compound	system	method	remark	result
gaseous BMe2(OEt)	-	PBE0-D3(BJ)	-	B-L bond length (L bound through C) 1.576 Å; B-L bond length (L bound through O) 1.361 Å; intrinsic atomic orbital charge on the central B 0.49 e; central-atom B charge from Bader charge analysis 2.12 e
gaseous BMe2(OtBu)	name: (tert-butoxy)dimethylborane	ωB97X-D3(BJ)	-	center-to-ligand B-C separation 1.588 Å; interatomic distance d(B-O) 1.361 Å; angle subtended at B by two C atoms 119 °; minimum C-B-O angle 115 °; widest C–B–O angle 126 °
gaseous BMe2(AsH3)	name: (arsine)dimethylboron	ωB97X-D3(BJ)	the neutral has a lower form	center-to-ligand B-C separation 1.586 Å; interatomic distance d(B-As) 1.978 Å; θ_As-B-C 117 °; angle subtended at B by two C atoms 124 °
gaseous B(iPr)Cl2	name: dichloro(isopropyl)borane	ωB97X-D3(BJ)	-	center-to-ligand B-C separation 1.568 Å; center-to-ligand B-Cl separation 1.754 Å; minimum C-B-Cl angle 121 °; widest C–B–Cl angle 122 °; angle subtended at B by two Cl atoms 117 °
post-reaction complex of the ligand exchange Al(CH3)3 + BH3 → AlH(CH3)2 + BH2CH3 in the gas phase	spin-zero state	ωB97X-D3(BJ)	-	B–C separation for the bond created by the reaction 1.60 Å; MBO of the B–C bond that forms in the reaction 1.18
gaseous BMe2(NiPr2)	-	PBE0-D3(BJ)	-	B-L bond length (L bound through C) 1.591 Å; B-L bond length (L bound through N) 1.407 Å; intrinsic atomic orbital charge on the central B 0.30 e; central-atom B charge from Bader charge analysis 2.05 e
gaseous BMe2(NH2)⁺	doublet, cation of: aminodimethylborane	ωB97X-D3(BJ)	-	center-to-ligand B-C separation 1.568 Å; interatomic distance d(B-N) 1.471 Å; angle subtended at B by two C atoms 125 °; θ_C-B-N 118 °
gaseous BMe2(NMe2)	name: (dimethylamino)dimethylborane	ωB97X-D3(BJ)	-	center-to-ligand B-C separation 1.587 Å; interatomic distance d(B-N) 1.409 Å; angle subtended at B by two C atoms 117 °; minimum C-B-N angle 120 °; widest C–B–N angle 123 °
gaseous [B(CF3)3]2	-	PBE0-D3(BJ)	a species has a lower, rearranged form	B-L bond length (L bound through C) 1.607 Å; intrinsic atomic orbital charge on the central B 0.28 e; central-atom B charge from Bader charge analysis 1.97 e; spacing between the two central atoms 4.346 Å